{"compound": "the reaction Ru(PhEt)(chd)* → Ru(cyclo[C(CHCH3)CHCHCHCHCH])(chd)* + H* on Ru(0001) precovered with 5.0 O per nm²", "system": "1.59 nm² cell, PhEt: ethylbenzene, chd: 1,3-cyclohexadiene", "method": "harmonic transition-state theory on rev-vdW-DF2", "remark": "this method missed its lab check on clean surfaces' barriers; may be too fast, as any rise to the separated fragments isn't counted", "decadic logarithm of the forward rate coefficient in s⁻¹ at 200 °C": 9.5, "decadic logarithm of the forward rate coefficient in s⁻¹ at 300 °C": 10.1, "decadic logarithm of the forward rate coefficient in s⁻¹ at 400 °C": 10.5}
{"compound": "*MoO₂(CH₃)Br + *H → *MoO₂Br + *CH₄ on Mo(321)", "method": "harmonic transition-state theory on optB88-vdW//rev-vdW-DF2", "remark": "the same calculation in rev-vdW-DF2 missed its lab check on barriers; only an estimate, as no saddle converged", "log10 of the forward rate coefficient in s⁻¹ per surface site at 200 °C, for unit coverages of the reactants": -1.9, "log10 of the forward rate coefficient in s⁻¹ per surface site at 300 °C, for unit coverages of the reactants": 0.7, "log10 of the forward rate coefficient in s⁻¹ per surface site at 400 °C, for unit coverages of the reactants": 2.5, "log10 of the site-normalized backward rate constant in s⁻¹ at unit coverages, 300 °C": 1.0}
{"compound": "reaction Ir(acac)* + O* → Ir* + CH3C(O)2CHC(CH3)O* on Ir(211)", "system": "acac: acetylacetonate", "method": "harmonic transition-state theory on rev-vdW-DF2", "remark": "this method missed its lab check on barriers; the barrier may be too low, as DFT didn't follow the whole path; only an estimate, as no saddle converged", "log10 of the forward rate coefficient in s⁻¹ per surface site at 200 °C, for unit coverages of the reactants": -3.4, "log10 of the forward rate coefficient in s⁻¹ per surface site at 300 °C, for unit coverages of the reactants": -0.4, "log10 of the forward rate coefficient in s⁻¹ per surface site at 400 °C, for unit coverages of the reactants": 1.6, "log10 of the site-normalized backward rate constant in s⁻¹ at unit coverages, 300 °C": 9.8}
{"compound": "*CCH₂CHC + *O → *CCHCHC + *OH on Rh(211)", "method": "harmonic transition-state theory on optB88-vdW//rev-vdW-DF2", "remark": "the same calculation in rev-vdW-DF2 missed its lab check on barriers", "log10 of the forward rate coefficient in s⁻¹ per surface site at 200 °C, for unit coverages of the reactants": 4.4, "log10 of the forward rate coefficient in s⁻¹ per surface site at 300 °C, for unit coverages of the reactants": 5.9, "log10 of the forward rate coefficient in s⁻¹ per surface site at 400 °C, for unit coverages of the reactants": 7.0, "log10 of the site-normalized backward rate constant in s⁻¹ at unit coverages, 300 °C": 2.3}